F_O defect in amorphous InGaZnO₄, at an O site originally bonded to Ga at 1.89 Å, Zn at 1.95 Å, In at 2.12 Å
functional: HISS
remark: a learned potential made the glass; not checked against measurements; one site in one model
Fermi level, counted upwards from the conduction band minimum, at which the ion takes two electrons and parts into a neutral O vacancy and a distant ion (charge +1): 0.54 eV

indium aluminum phosphide InAlP₂ (P4̄m2, No. 115), Siᵢ center, in the growth that favours it most, with chemical potentials relative to the elements of 0 eV for Si
functional: r2SCAN with HSE06 band edges
remark: a lower state may be missing; not checked against measurements
formation energy with Fermi level at valence band top (charge +2): 1.54 eV
formation energy with Fermi level at valence band top (charge +1): 2.93 eV
formation energy with Fermi level at valence band top (charge 0): 3.90 eV
formation energy with Fermi level at valence band top (charge -1): 5.96 eV
formation energy with Fermi level at valence band top (charge -2): 8.08 eV
formation energy with Fermi level in mid gap: 3.80 eV

the reaction Hf(N(CH3)2)2(NH2)(Cp)* → Hf(N(CH3)2)(NH2)(Cp)* + N(CH3)2* on Hf/N-terminated HfN(100)
functional: harmonic transition-state theory on optB88-vdW//rev-vdW-DF2
remark: the same calculation in rev-vdW-DF2 missed its lab check on barriers
log10 of the forward rate constant in s⁻¹ (200 °C): 8.1
log10 of the forward rate constant in s⁻¹ (300 °C): 9.1
log10 of the forward rate constant in s⁻¹ (400 °C): 9.8
log10 of the backward rate constant in s⁻¹ (300 °C, per site at unit coverages): 3.7

amorphous indium-zinc oxide (5:1 In:Zn), O atom (bonded to 4 In at 2.10 to 2.43 Å), defect-free, quenched sample 3
functional: r²SCAN
remark: such values missed their lab check; a learned potential made the glass
quadrupole coupling C_Q of ¹⁷O: 4.83 MHz
field-gradient asymmetry η: 0.44

β-Si3N4(10-10) with 4.5 NH2 and 4.5 NH per nm², etch step (*N)3SiF + HF(g) → (*N)2SiF2 + *NH (HF breaking the Si-N back bond), 1.32 nm² cell
functional: HSE06-D3(BJ)//r2SCAN+rVV10
remark: r2SCAN+rVV10 missed its lab check on barriers; a higher saddle may lie on the way
activation barrier (from the adsorbed state): 1.98 eV
transition-state energy (relative to the separated reactants): 1.08 eV
reverse barrier: 1.37 eV

the reaction Ti(N(CH3)2)3(NH2)(Cp)* → Ti(N(CH3)2)3(Cp)* + NH2* on N/Ti-terminated TiN(100)
functional: RPBE//rev-vdW-DF2
remark: this method puts whole depositions too far uphill
reaction energy (each species adsorbed separately): 0.18 eV

aqueous conversion of [Mn(NH3)6]³⁺ (octahedral, quintet) to [Mn(NH3)6]³⁺ (octahedral, triplet)
functional: ωB97M-V/SMD//B3LYP-D4 with 12 explicit outer waters and a learned potential's vibrations
remark: not checked against measurements; unsure by about 10 kJ/mol
standard Gibbs energy change at 25 °C: 20.0 kJ/mol

gas-phase dissociative ionization e⁻ + CuCp(NH3) → Cu(NH3)⁺ + Cp + 2 e⁻
functional: CCSD(T)//ωB97X-D3(BJ)
remark: not checked against measurements
thermochemical threshold energy at 0 K: 9.36 eV

reaction Ti(N(CH3)2)3Cp(g) + 33/8 SiH2Cl2(g) → TiSi(s) + 2 SiHCl3(g) + 3 CH3NCH2(g) + 9/8 SiCl2(g) + 5/2 C2H4(g) + 17/8 H2(g)
functional: RPBE//rev-vdW-DF2
remark: this method missed its lab check, putting depositions too far uphill
electronic reaction energy: 4.21 eV
reaction free energy with each gas at 1 bar (200 °C): -0.13 eV
reaction free energy with each gas at 1 bar (300 °C): -0.96 eV
reaction free energy with each gas at 1 bar (400 °C): -1.79 eV

chlorinated m-HfO₂(1̄11), Cl areal density 9.2 × 10¹⁴ cm⁻², reaction Hf* + 4 Cl* + 2 NH3(g) → Hf vacancy + HfCl2(NH2)2(g) + 2 HCl(g) at a top Hf atom (originally bonded to 4 O and 3 Cl), 1.31 nm² cell
functional: r2SCAN+rVV10
remark: this method missed its lab check on which materials etch; includes the strain of a crowded layer; may include a rearrangement of the surface
overall reaction energy per atom removed: 3.44 eV

product complex of the gas-phase protolysis Sc(Me-amd)3 + H2O2 → Sc(Me-amd)2(OOH) + HMe-amd, singlet; HMe-amd: N,N'-dimethylacetamidine, Me-amd: N,N'-dimethylacetamidinate
functional: ωB97M-V//ωB97X-D3(BJ)
remark: not checked against measurements
enthalpy at 298 K relative to the separated reactants: -118.6 kJ/mol

CH3NH2 adsorbed on Al-terminated Ni2Al3(10-11)
functional: rev-vdW-DF2
zero-point energy change on adsorption: 0.08 eV
net Bader charge on the adsorbate: -0.11 e
work function change on adsorption (one adsorbate per 1.21 nm²): -0.67 eV
highest harmonic wavenumber of the adsorbate: 3343 cm-1